At the r2SCAN+rVV10 level, the reaction O-H* + Mo(NtBu)2(NMe2)2 → O-Mo(NtBu)2(NMe2)* + HNMe2 (Mo(NtBu)2(NMe2)2 = bis(tert-butylimido)bis(dimethylamido)molybdenum) at a full inhibitor layer of (dimethylamino)trimethylsilane (bound by SiMe3(NMe2) + H* → SiC3H9* + C2H7N; 2.8 per nm²) on amorphous SiO₂ surface with an OH density of 4.1 nm⁻² (in-plane cell area 1.45 nm²) (remark: one patch of a glass that a learned potential made; the slab has a lower form) shows a QTAIM charge of the reacting O atom at the transition state of -1.57 e, a QTAIM charge of the reacting H atom at the transition state of 0.47 e, a QTAIM charge of the reacting Mo atom at the transition state of 2.26 e and a QTAIM charge of the reacting N atom at the transition state of -1.15 e. According to harmonic transition-state theory on optB88-vdW//rev-vdW-DF2, the reaction Al(acac)(CH3)* → Al(acac)* + CH3* on Mo(111) (acac: acetylacetonate) (remark: the same calculation in rev-vdW-DF2 missed its lab check on barriers) has a log₁₀ of the forward rate constant kf (s⁻¹) at 200 °C of 6.3, a log₁₀ of the forward rate constant kf (s⁻¹) at 300 °C of 7.4, a log₁₀ of the forward rate constant kf (s⁻¹) at 400 °C of 8.2 and a log10 of the reverse rate constant in s⁻¹ at 300 °C, per site at unit coverages of 8.4. At the r2SCAN ΔSCF level, an O atom (neighbours Zn at 2.00 Å (which has 4 O), In at 2.10 Å (6 O), In at 2.22 Å (6 O), In at 2.22 Å (6 O)) in a-InGaZnO₄ (cooling rate 270 K/ps) (defect-free quenched configuration #6) (remark: not checked against measurements; a learned potential made the glass) shows an O 1s core-level binding energy shift relative to the O average in the defect-free film of -0.36 eV. According to r2SCAN+rVV10, a (001)-oriented polar orthorhombic Hf₀.₅Zr₀.₅O₂ film (space group Pca2_1) between two short-circuited RuAl(110) electrodes (4 cation planes thick, ordered alloy, CsCl-type RuAl strained to fit the film, abrupt single-domain model, polarization counted from cubic fluorite, planes counted from the interface that the polarization points away from) (remark: not checked against measurements) has a Fermi-level density of states of cation layer 1 of 0.062 per eV per cation, a Fermi-level density of states of cation layer 2 of 0.0036 per eV per cation, a Fermi-level density of states of cation layer 3 of 0.0047 per eV per cation and a Fermi-level density of states of cation layer 4 of 0.091 per eV per cation. According to r²SCAN, N_i at the asymmetric 70° GB (10 6̄ 4̄ 1)/(8 6̄ 2̄ 9̄), hcp Ru (number 3 of 130 candidate sites, most stable first, ranked by a machine-learned force field, solute areal density 0.99 nm⁻²) (remark: not checked against measurements) has a ΔE_seg (reference: solute at its most stable site in bulk Ru, negative = favourable) of -2.00 eV. According to r2SCAN+rVV10, the etch step (*Si)2Si(OH)2 + OH(g) → (*Si)Si(OH)3 + *Si• (OH• breaking the Si-Si back bond; once the site has reacted with 1 H2O) on Si(100)-(2×1):H with one H on each dimer atom (1.18 nm² slab cell) has a length of the Si–O bond formed in the reaction, in the product geometry of 1.62 Å. At the CCSD(T)//ωB97X-D3(BJ) level, the gas-phase silylation TiF4 + SiHCl3 → Ti(SiCl3)F3 + HF (remark: not checked against measurements; its basis overbinds saddles with such heavy atoms, so the barrier is probably too low) shows an enthalpy of activation at 298 K (singlet pathway, from separated reactants) of 220.5 kJ/mol. At the r2SCAN-D4//ωB97X-D3(BJ) level, the gas-phase dissociation VO(OMe)3 → VO(OMe)2 + OCH3 (remark: not checked against measurements) shows a bond dissociation energy (BDE) at 0 K of 3.81 eV.